Calculated properties

crystal & symmetry & case & method & remark & result \\
\hline
Ni(CH$_2$CHCH$_2$)$_2$* → Ni(CH$_2$CHCH$_2$)(CH$_2$CHCH)* + H* step on Ni-terminated δ-Ni$_2$Si(100), indexed with b < a < c, at an I precoverage of 4.8 nm⁻² & - & lateral cell area: 1.05 nm² & harmonic transition-state theory on r2SCAN+rVV10//rev-vdW-DF2 & the same calculation in rev-vdW-DF2 missed its lab check on clean surfaces' barriers; close to its periodic image, so may depend on the cell's size; may be too fast, as any rise to the separated fragments isn't counted & log10(k$_1$/s⁻¹), forward step, T = 200 °C 6.0; log10(k$_1$/s⁻¹), forward step, T = 300 °C 7.1; log10(k$_1$/s⁻¹), forward step, T = 400 °C 7.8 \\
gaseous GeMeBr3 & - & name: tribromo(methyl)germane & binary-encounter-Bethe (BEB) theory on Hartree-Fock orbitals with an ωB97M-V threshold & this method missed its lab check & maximum of the total ionization cross section σ$_{ion}$(E) for electron collisions 17.1 Å² \\
MgAl$_2$O$_4$ spinel & Fd-3m, No. 227 & substitutional tungsten on the magnesium site & hybrid DFT (HSE06) & - & nearest-neighbour W–O distance, charge state +1 1.91 Å; tungsten displacement from the lattice site in the +1 charge state 0.34 Å; nearest-neighbour W–O distance, charge state 0 1.93 Å; tungsten displacement from the lattice site in the 0 charge state 0.32 Å; nearest-neighbour W–O distance, charge state -2 1.99 Å; tungsten displacement from the lattice site in the -2 charge state 0.49 Å \\
zinc-blende InP & F-43m & P on In's site, charge 0, C3v symmetry, local vibrational mode: the 5th highest of 6, mostly of atoms other than the defect's P, in a phonon gap & DFT (r2SCAN) & its lab check passed, but had no case like this & harmonic frequency 266 cm⁻¹ \\